Simulation summary

Task: estimate the DFT (r2SCAN) result for MgNi (space group P6_3/mmc).
Answer: mean net atomic charge of Mg from Bader analysis 1.53 e and mean net atomic charge of Ni from Bader analysis -1.53 e

Q: What does DFT (r2SCAN) give for K2NaAg3(CN)6 (space group P-31m)?
A: The mean net atomic charge of K from Bader analysis is 0.88 e, the mean net atomic charge of Na from Bader analysis is 0.90 e, the mean net atomic charge of Ag from Bader analysis is 0.46 e, the mean net atomic charge of C from Bader analysis is 0.82 e and the mean net atomic charge of N from Bader analysis is -1.50 e.